Calculated properties

compound & theory & film–substrate separation [Å] \\
\hline
V(110)/baddeleyite-structured HfO$_{2}$(001) interface & r²SCAN+rVV10 & 1.30 \\